Calculations on a Ga atom (bonded to 5 O at 1.91 to 1.99 Å) in amorphous InGaZnO4 of low density (5.53 g/cm³) (defect-free, quenched sample 2) with r2SCAN (remark: such values missed their lab check; a learned potential made the glass) yield a ⁷¹Ga quadrupolar coupling constant C_Q of 15.7 MHz and a quadrupolar asymmetry parameter ηQ of 0.46.